## single layer of SnS-type GeTe, polar displacement along the zigzag axis, polar-form lattice
DFT (PBEsol) results
remark: not checked against measurements; the gap closes, so it's sensitive to the k-mesh
relative energy (polar phase set to zero): 6.54 meV per 4-atom cell

## intact Si-O bond near the SiO₂/Si interface on the (001) face, 0.5 Å into the Si from interface 1, total charge 0, reaction: Si-O + H2O → Si-OH + H-O
RPBE results
remark: one path at one site in one model; not checked against measurements
initial-state energy on the reaction path, measured from the bare neutral site and isolated H₂O: 0.40 eV
TS energy referenced to the separated reactants, neutral site and gas-phase H₂O: 1.77 eV
final-state energy relative to the isolated neutral site and gas-phase H₂O: 1.17 eV

## reaction of adsorbed N₂H₄ with adsorbed F to give adsorbed NH₂NH and adsorbed HF on Ru(0001) pre-covered with 11.8 F atoms per nm², surface cell area 1.02 nm²
RPBE//rev-vdW-DF2 results
remark: not checked against measurements; an adsorbed state may be short-lived
energy of reaction with all species adsorbed separately: 0.08 eV

## HfSiO4 [I41/amd], F on O's site next to P on Si's site, charge 0, atom: F with 2 Hf at 2.06 to 2.20 Å and 2 O at 2.38 to 2.46 Å, part of the defect
r2SCAN ΔSCF results
remark: such values missed their lab check, which had only other elements
F 1s core-level binding energy shift relative to substitutional F on the O site in charge state +1: -3.25 eV
initial-state component of the F 1s XPS chemical shift, referenced to fluorine substituting for oxygen in the +1 charge state: -2.89 eV
final-state screening term in ΔEB(F 1s) relative to F_O(q = +1): -0.36 eV

## hydrogen-passivated Si₀.₅Ge₀.₅(100)-2×1 surface with a single H bonded to every dimer atom, etch step (*Ge)(*Si)(*SiH)GeH + H2O(g) → (*Ge)(*SiH)GeH(OH) + *SiH (H2O breaking the Ge-Si back bond), initial Ge coordination: H 1.54, Si 2.40, Si 2.46, Ge 2.44 Å, 2.40 Å bond broken, cell area 1.22 nm²
transition-state theory on RPBE//r2SCAN+rVV10 results
remark: r2SCAN+rVV10 missed its lab check on barriers; one random arrangement of the alloy
log10 of the elementary-step rate per free surface site in s⁻¹ from the gas at p = 1 Torr and T = 25 °C: -29.6
log10 of the elementary-step rate per free surface site in s⁻¹ from the gas at p = 1 Torr and T = 250 °C: -15.9
log10 of the elementary-step rate per free surface site in s⁻¹ from the gas at p = 1 Torr and T = 600 °C: -8.5

## C₂H₄/HfSi(210) adsorption system (Si-terminated surface, crystal axes chosen so that b < c < a)
detailed balance with unit sticking on optB88-vdW//rev-vdW-DF2 results
remark: the same calculation in rev-vdW-DF2 missed its lab check on binding energies
log10(k_des/s⁻¹) at 200 °C: 7.0
log10(k_des/s⁻¹) at 300 °C: 8.4
log10(k_des/s⁻¹) at 400 °C: 9.3

## dissociation of adsorbed Si₂H₆ into adsorbed SiH₃SiH₂ and adsorbed H on Ni-terminated δ-Ni₂Si(100), axes ordered b < a < c, at a CO precoverage of 5.7 nm⁻², surface cell area 1.05 nm²
r2SCAN+rVV10//rev-vdW-DF2 results
remark: the same calculation in rev-vdW-DF2 missed its lab check on clean surfaces' barriers; an adsorbate has partly split; it may split as it lands
barrier height from the adsorbed reactant to the transition state: 0.14 eV

## free-standing (101) slab of polar orthorhombic (Pca21) ZrO₂ with 8 cation layers, c as the polar axis, uptake of 3 NH₃ per surface in a 37 Å² cell
r2SCAN+rVV10 results
remark: not checked against measurements; it may have no barrier to the lower form; only metastable
cation interlayer relaxation Δd_5,6 vs. bulk (counted from the P+ surface): 2.0 %

## Si, Al–B defect pair (Al_Si–B_Si), total magnetic moment 1 μB for q = -1 and 0 μB for q = -2
HSE06 hybrid DFT results
remark: the pair isn't bound at some charges; from an extrapolated curve; such barriers missed their lab check, and real ones can be far lower
activation barrier for capture of an electron at charge -1, Marcus model: 0.55 eV
Eb,p (classical, CC diagram, q = -2 before capture): 0.36 eV
Marcus-theory energy barrier to hole capture, initial charge -2: 0.18 eV

## the aqueous cleavage of the Mo-O bond of MoO2(OH)-OMoO2OH (a cluster model of MoO3) by F⁻, no further explicit waters, etchant at 1 mol/L, a path on which the metal first binds the new group
LC-ωPBE-D3(BJ)/SMD//B3LYP-D4 results
remark: this method missed its lab check; the change with temperature is unreliable; the vibrations don't confirm a saddle; the metal has fewer neighbors than in many solids, so may react far more easily than its film; the metal may hold too few waters; with so few waters the barrier may be far off; ωB97M-V's barriers on metals are below measured ones; forms with a further bridge, which can be much lower, were left out
log10 of the reaction rate per bond in 1/s from the Eyring equation at 80 °C with 1 M etchant: 9.6

## Co_5/m-WO₃(001) (clean surface), lowest-energy isomer identified, without surface reaction
DFT (PBEsol) results
remark: the same calculation in r2SCAN+rVV10 missed its lab check
ΔE per atom relative to bulk metal: 1.42 eV
per-atom atomisation energy of the adsorbed cluster into gas-phase atoms, leaving the clean slab: 4.40 eV
energy to split into supported clusters of 3 and 2 atoms: 0.74 eV

## the product complex of the gas-phase ligand exchange Nb(CH3)F4 + Al(CH3)3 → Nb(CH3)2F3 + Al(CH3)2F, singlet
ωB97X-D3(BJ) results
S − ΣS(free reactants) at 298 K, 1 bar: -194.3 J/(mol K)
additional inter-reactant F–Al bond distance: 1.84 Å
bond order (Mayer) of the additional F···Al bonding interaction between the reactants: 0.53
sum of Hirshfeld charges on the atoms of the first reactant: -0.03 e

## Pbcn HfO₂ (100) slab in vacuum (6 cation layers), orientation referred to a 4.9 Å × 5.7 Å × 5.2 Å cell, in-plane strain εxx = εyy = -1.5%, uncovered faces
r2SCAN+rVV10 results
remark: not checked against measurements; it may have no barrier to the lower form; only metastable
tensile surface stress along the 5.13 Å in-plane lattice vector (compression negative): -3.16 N/m
surface stress component perpendicular to the 5.13 Å axis (positive in tension): 0.12 N/m
magnitude of the surface shear stress along the 5.13 Å cell edge: 0.00 N/m

## bare GaP(110), etch step CF4(g) → CF3 (near the surface, with no covalent bond to it) + F (on 1 Ga) (CF4 breaking its C-F bond), 1.25 nm² cell
transition-state theory on RPBE//r2SCAN+rVV10 results
remark: not checked against measurements; a spin crossing wasn't calculated
log10 of the gas-surface reaction rate per open site in s⁻¹ at 1 Torr and 25 °C, gas phase as the initial state: -32.4
log10 of the gas-surface reaction rate per open site in s⁻¹ at 1 Torr and 250 °C, gas phase as the initial state: -16.7
log10 of the gas-surface reaction rate per open site in s⁻¹ at 1 Torr and 600 °C, gas phase as the initial state: -8.1

## hydroxylated β-Ga₂O₃(010), with 5.8 terminal OH and 5.8 bridging OH per nm², reaction O-H* + SiCl4 → O-SiCl3* + HCl (first ligand exchange), 1.37 nm² supercell
transition-state theory on HSE06-D3(BJ)//r2SCAN+rVV10 results
remark: r2SCAN+rVV10 missed its lab check on barriers; a higher saddle may lie on the way; other bonds change too
common logarithm of the rate coefficient in s⁻¹ for reaction from the adsorbed state at T = 100 °C: 2.9
common logarithm of the rate coefficient in s⁻¹ for reaction from the adsorbed state at T = 200 °C: 5.5
common logarithm of the rate coefficient in s⁻¹ for reaction from the adsorbed state at T = 300 °C: 7.2
common logarithm of the rate coefficient in s⁻¹ for reaction from the adsorbed state at T = 400 °C: 8.3

## 4H-SiC, Cl–Ga defect pair (Cl_C–Ga_Si), 4H, q = -1, point group C1 (approximately Cs)
PBEsol at r2SCAN's lattice results
shortest Cl–Si bond length at the defect: 2.192 Å

## AlN(101̄0)-supported Co_3 cluster (bare support), lowest-energy isomer identified, without surface reaction
DFT (PBEsol) results
remark: the same calculation in r2SCAN+rVV10 missed its lab check
island binding energy per atom with respect to well-separated adatoms (> 0 if bound): 0.81 eV
binding energy of one atom to the rest of the adsorbed cluster, relative to an isolated adatom (positive if bound): 1.79 eV
ΔE per atom relative to bulk metal: 1.69 eV
per-atom atomisation energy of the adsorbed cluster into gas-phase atoms, leaving the clean slab: 4.13 eV

## free-standing (011) slab of polar orthorhombic (Pca21) Hf₀.₅Zr₀.₅O₂ with 8 cation layers, c as the polar axis, Hf layers alternating with Zr layers, each surface carrying 1 adsorbed H₂O per 37 Å²
one-shot HSE06 on r2SCAN+rVV10 orbitals and geometries results
remark: the same calculation in r2SCAN+rVV10 missed its lab check; includes the effect of the field from its faces' net charge; the bare film is only metastable; it may have no barrier to the lower form; only metastable
ΔE_ads per H₂O vs. the bare slab (exothermic if negative): -1.802 eV

## a-In–Ga–Zn–O with cation ratio In:Ga:Zn = 3:1:1, Zn atom (bonded to 4 O and 1 H; to 4 O without the defect; 1.99 Å from the defect) at an O vacancy with one H 2.2 Å away (charge -1; as H on metal; the missing O was bonded to 4 In; the metals nearest to the vacant site are In at 1.8 Å, In at 2.0 Å, In at 2.4 Å, In at 2.6 Å and In at 3.7 Å)
r2SCAN meta-GGA results
remark: such values missed their lab check; a learned potential made the glass; it may ionize in a larger cell; metals trap two of the electrons, and in HSE06 such forms are almost never as stable as charge +1
C_Q(⁶⁷Zn): -14.1 MHz
asymmetry ηQ of the quadrupole coupling tensor: 0.27

## borosilicate glass with a 4:15 molar ratio of boron to silicon (model composition Si₃₀B₈O₇₂), one NH3 molecule
transition-state theory on r2SCAN on r2SCAN+rVV10 geometries results
remark: not checked against measurements; the glass is a bond-switching model; uncertain by an order of magnitude or more; a real film may be far more permeable; in some cells a lower path may be missing
log10 P (P in mol m⁻¹ s⁻¹ Pa⁻¹, dilute gas, 200 °C, median of 5 cells): -25.1
log10 P (P in mol m⁻¹ s⁻¹ Pa⁻¹, dilute gas, 400 °C, median of 5 cells): -22.2
log10 P (P in mol m⁻¹ s⁻¹ Pa⁻¹, dilute gas, 900 °C, median of 5 cells): -19.2

## the reaction SiH3Cl* → SiH3* + Cl* on Ni/Si-terminated NiSi(111) precovered with 1.9 (Cp) per nm², 1.54 nm² cell
harmonic transition-state theory on optB88-vdW//rev-vdW-DF2 results
remark: the same calculation in rev-vdW-DF2 missed its lab check on clean surfaces' barriers; an adsorbed state may be short-lived
log10 k_fwd (s⁻¹) at 200 °C: 10.2
log10 k_fwd (s⁻¹) at 300 °C: 10.6
log10 k_fwd (s⁻¹) at 400 °C: 10.8

## diamond-cubic Ge [Fd-3m], C on Ge's site next to a vacancy of Ge, at the measured lattice, charge -3, spin 1/2, about Cs symmetry, nucleus: Ge with 4 Ge at 2.44 to 2.48 Å, 3.55 Å from the atom with the most spin
DD-PBE0 on HSE06 geometries results
Voronoi spin population of the atom: 0.035 electrons

## reaction Cu(acac)2* → Cu(acac)* + acac* on Al-terminated θ-CuAl2(001) precovered with 1.6 acac per nm², 1.83 nm² cell, acac: acetylacetonate
optB88-vdW//rev-vdW-DF2 results
remark: the same calculation in rev-vdW-DF2 missed its lab check on clean surfaces' barriers; the surface itself rearranges; the layer rearranges into a higher form than its reference, and a lower one may exist; an adsorbed state may be short-lived; it may split as it lands; the saddle has no imaginary mode on a rigid slab; the saddle is mainly another motion than the bond's breaking
barrier height from the adsorbed reactant to the transition state: 0.15 eV

## amorphous indium-zinc oxide (1:5 In:Zn), O atom (bonded to 1 In and 3 Zn; 3.51 Å from the defect) at an O vacancy (charge +2; the missing O was bonded to 4 Zn; nearest metals Zn at 2.1 Å, Zn at 2.4 Å, Zn at 2.5 Å, Zn at 3.1 Å and Zn at 3.2 Å)
LAK on r2SCAN geometries results
remark: such values missed their lab check; a learned potential made the glass; includes a lasting rearrangement of the glass
C_Q (e²qQ/h) of ¹⁷O: -1.90 MHz